Calculated properties

Cl at the hcp Ru Σ7(0001) twist boundary, number of solute atoms per unit GB area = 0.75 nm⁻² by r2SCAN (remark: this method missed its lab check) → segregation energy from its most stable site in bulk Ru (negative if bound) (most stable site) -1.30 eV
cubic BP, Co_{i} defect, q = +1, 2 unpaired spins, without phonon-carrier scattering by r²SCAN + T-matrix and Boltzmann transport (remark: this method missed its lab check on dopants that give free carriers; leaves out scattering by the defect's spin or reorientation) → lattice thermal conductivity at 300 K (1e17 defects/cm³) 469 W/(m K), lattice thermal conductivity at 300 K (1e18 defects/cm³) 445 W/(m K), lattice thermal conductivity at 300 K (1e19 defects/cm³) 345 W/(m K), lattice thermal conductivity at 300 K (1e20 defects/cm³) 178 W/(m K), lattice thermal conductivity at 300 K (1e21 defects/cm³) 61.2 W/(m K)
monoclinic HfO2 (#14), S_{O}-In_{Hf} associate, most stable geometry for each charge state by HSE06 (remark: not checked against measurements) → lowest principal value of the elastic dipole (positive if it expands the crystal) (charge -1, Fermi level at the valence band top) 2.6 eV, middle principal value of the elastic dipole (positive if it expands the crystal) (charge -1, Fermi level at the valence band top) 19.0 eV, highest principal value of the elastic dipole (positive if it expands the crystal) (charge -1, Fermi level at the valence band top) 23.2 eV
Ag diffusion in fcc Ir (bulk) by RPBE (remark: the same calculation in r2SCAN missed its lab check) → energy of the substitutional Ag above the most stable state of Ag there 0.00 eV, energy of the pair of substitutional Ag and a vacancy on Ir sites above the most stable state of Ag there 1.36 eV
SiC (#186), B interstitial at the Si-core 90° basal Shockley partial dislocation, 4H polytype, Burgers vector 1/3⟨1-100⟩, line along ⟨11-20⟩, glide plane (0001), core structure: glide set, with the single-period reconstruction, one defect per 12.3 Å of line by r2SCAN (remark: this method missed its lab check in Si) → binding energy to the dislocation (positive if they attract, charge +1) 3.12 eV, binding energy to the dislocation (positive if they attract, charge 0) 4.45 eV, binding energy to the dislocation (positive if they attract, charge -1) 4.70 eV
layered hexagonal (held flat) AlN with Zn on 16.7% of the cation sites and Ti on 16.7% of the cation sites, clamped to the wurtzite phase's (0001) plane at +2% biaxial strain, one quasi-random Al32Zn8Ti8N48 cell by PBEsol (remark: not checked against measurements) → energy relative to the wurtzite film 169.0 meV per formula unit
wurtzite AlN, Pt_{Al} defect, charge 0, spin 3/2, about C3v symmetry, nucleus: N with 3 Al at 1.87 Å and 1 Pt at 2.10 Å, 2.1 Å from the atom with the most spin by HSE06 → principal ¹⁴N hyperfine value (smallest in size) 4.11 MHz, principal ¹⁴N hyperfine value (middle in size) 4.11 MHz, principal ¹⁴N hyperfine value (largest in size) 12.8 MHz, core-polarization part of the isotropic ¹⁴N hyperfine coupling -4.15 MHz
amorphous indium gallium zinc oxide with an atomic ratio of In:Ga:Zn = 3:1:2, Ga atom (with a share of the trapped electrons; neighbours O at 1.86, 1.87 and 2.00 Å; nearest metal In at 2.68 Å; 2.76 Å from the defect) at interstitial H (charge -1; as a hydroxyl; nearest metals Zn at 2.6 Å, In at 2.8 Å, Ga at 2.8 Å, In at 2.8 Å and Zn at 2.9 Å) by LAK on r²SCAN geometries (remark: such values missed their lab check; a learned potential made the glass; it may ionize in a larger cell; metals trap two of the electrons, and in HSE06 such forms are almost never as stable as charge +1; the sign means little, as η is near 1) → quadrupole coupling C_Q of ⁷¹Ga -21.9 MHz, field-gradient asymmetry η 0.95
bare Ge(100), with buckled dimers (p(2×2)), Cl atom (bonded to Ge of the surface; one of 2 alike) of reacted GeCl4 (split into Cl2Ge (on Ge) and 2 × Cl (on Ge)), coverage 0.78 per nm² by r²SCAN+rVV10 (remark: other products may be lower) → bond length Cl-Ge (to the surface) 2.21 Å, height above the adsorbate-free surface's top heavy atom 1.5 Å
the aqueous oxidation of the Si-Si bond of Si(SiH3)2F-SiH3 (a cluster model of silicon) by ClO⁻, 3 further explicit waters, etchant at 1 mol/L, multistep oxidation by LC-ωPBE-D3(BJ)/SMD//B3LYP-D4 (remark: this method missed its lab check; the change with temperature is unreliable; rough, as its top isn't a saddle; only the oxidant's O transfer was searched, and its Cl transfer may be much faster) → log10 of the Eyring rate per bond in s⁻¹ (80 °C, 1 mol/L of etchant) 2.7
HfZrO4 (#7), Ta_{Hf}-Al_{Zr} associate, polar orthorhombic phase, Hf and Zr in alternate (001) planes, charge -1, spin 1/2, about C1 symmetry, nucleus: Zr with 7 O at 2.05 to 2.31 Å, 3.43 Å from the atom with the most spin by r²SCAN on HSE06 geometries (remark: hardly checked against measurements for such a metal; the isotropic part lacks core polarization; in a test radical the isotropic part was over 25% off the all-electron value) → axial ⁹¹Zr hyperfine coupling b (A∥ = a + 2b) 0.30 MHz
hydrogenated amorphous SiC with 42 atomic percent hydrogen (simulated as Si40C44H60), reaction Si-Si + HBr → Si-Br + H-Si of one molecule with one Si-Si bond, at one 2.39 Å bond picked for a low transition state, for a low product and as typical, with the attacked Si bonded to 2 C and 2 Si, and the leaving Si to 1 H, 2 C and 1 Si at angles of 98°, 116° and 116° to the bond by PBE0-D3(BJ) on r²SCAN+rVV10 geometries (remark: barely checked against measurements; the glass is a bond-switching model; probably about 0.2 eV too low, to judge by coupled cluster on molecules) → transition-state energy (relative to the free gas and the empty glass) 1.25 eV, activation barrier (from the molecule's lowest state beside the bond) 1.03 eV
thermally driven ALD of NiAl on NiAl(110) (Al/Ni termination) with Ni(Me-amd)2 in the first half-reaction and Al(CH3)3 in the second, doses: 10 Pa for 2 s then 100 Pa for 10 s, with 5 s purges, Me-amd: N,N'-dimethylacetamidinate by a mean-field microkinetic model on r²SCAN+rVV10//rev-vdW-DF2 (worse than guessing on published processes) (remark: this model missed its lab check; growth from the precursor alone may be false; the precursor already loosens a ligand as it lands; the model has no sink for the precursor's carbon, so any that stays limits growth; the cycles deposit an excess of the co-reactant's metal, with solid C favoured; not yet steady) → net Al growth per cycle (400 °C) 1.6 atoms/nm²
(110) face of bare tantalum, ordered monolayer of the carboxylic acid C13H23F3O2 (R-COOH → RCOO* + ½ H2, R = 12,12,12-trifluorododecyl), 4.35 molecules/nm², 1 per cell by r²SCAN+rVV10 on rev-vdW-DF2 geometries (remark: not checked against measurements; a carboxylate has bent over, and binds through its carbon too) → reaction energy per molecule (from the uncoated surface and the gas, negative if favourable) -4.73 eV
Mo3Al (#223), Sn_{Al} defect by r2SCAN (remark: not checked against measurements) → solution energy (against bulk Sn and bulk Al) 1.17 eV
amorphous gallium-zinc oxide (1:1 Ga:Zn), Ga atom (bonded to 4 O; 3.40 Å from the defect) at an O vacancy with one H 2.8 Å away (charge -1; as H on metal; the missing O was bonded to 2 Ga and 1 Zn; the metals nearest to the vacant site are Ga at 1.5 Å, Zn at 1.9 Å, Ga at 2.1 Å, Zn at 3.3 Å and Ga at 3.4 Å) by HSE06 on r²SCAN geometries (remark: such values missed their lab check; a learned potential made the glass; metals trap two of the electrons) → quadrupole coupling C_Q of ⁷¹Ga -16.4 MHz
gas-phase reaction CoMe(CO)4 → CoMe(CO)3 + CO by ωB97M-V//PBE0-D3(BJ) (remark: this method missed its lab check; a ground state's spin is unsure) → Gibbs energy of reaction at 500 K and 1 bar 22 kJ/mol, Gibbs energy of reaction at 700 K and 1 bar -11 kJ/mol
inward diffusion of O at the Si-terminated Mo3Si(110) surface, the most weakly bound atom of an adsorbed layer of 10.3 O atoms/nm² (7 per cell), with the others left on the surface, from its most stable site on the surface to that up to 2.15 Å deep by BEEF-vdW + harmonic transition-state theory on rescaled rev-vdW-DF2 geometries and vibrations (remark: not checked against measurements) → log10 of the rate constant in s⁻¹ (200 °C) -9.4, log10 of the rate constant in s⁻¹ (300 °C) -5.5, log10 of the rate constant in s⁻¹ (400 °C) -2.8
Ag (#225), Cu impurity by optB86b-vdW on r²SCAN geometries (remark: the same calculation in r2SCAN missed its lab check on differences between solutes) → equilibrium activation energy of diffusion by vacancies, from its most stable site 1.57 eV
monoclinic (P21/c) HfO2 with Al on 3.12% of the cation sites, Y on 3.12% of the cation sites and compensating vacancies on 1.56% of the O sites, stress-free, one quasi-random Hf30AlYO63 cell by HSE06 (remark: not checked against measurements) → shortest edge of the pseudocubic cell 5.137 Å, middle edge of the pseudocubic cell 5.172 Å, longest edge of the pseudocubic cell 5.289 Å
surface reaction NH3* + Br* ⟶ NH2* + HBr* on the W(110) slab by harmonic transition-state theory on r²SCAN+rVV10//rev-vdW-DF2 (remark: the same calculation in rev-vdW-DF2 missed its lab check on barriers; a lower path, on which other bonds change too, may exist) → log10 of the forward rate constant in s⁻¹ (200 °C, per site at unit coverages) -7.2, log10 of the forward rate constant in s⁻¹ (300 °C, per site at unit coverages) -3.8, log10 of the forward rate constant in s⁻¹ (400 °C, per site at unit coverages) -1.4, log10 of the backward rate constant in s⁻¹ (300 °C, per site at unit coverages) 10.6
interstitial H in loosely packed, low-density amorphous InGaZnO4 (4.75 g/cm³), structure 1, 168 atoms per cell, EF = EC, μ = ½E(H2) by HSE06 (remark: a learned potential made the glass; the activation energy is too high, to judge by measurements) → lowest formation energy plus long-range migration barrier (charge +1) 0.46 eV
Ga-on-Si substitutional defect near the amorphous SiO2/amorphous InGaZnO4 heterointerface, a-SiO2 side, 1.8 Å from interface 2, site with 4 O nearest neighbors by HSE06 (remark: one site in one model) → net spin moment (charge state -1) 0.00 μB, length of the Ga atom's shortest bond, to O (charge state -1) 1.765 Å, intrinsic atomic orbital (IAO) charge of the Ga atom (charge state -1) 1.20 e
SiMe3(NMe2) adsorbed on bare zinc-blende ZnS(110), intact molecule, surface coverage 0.82 nm^-2 by RPBE-D3//r²SCAN+rVV10 (remark: the same calculation in r2SCAN+rVV10 missed its lab check) → adsorption energy (negative if bound) -1.00 eV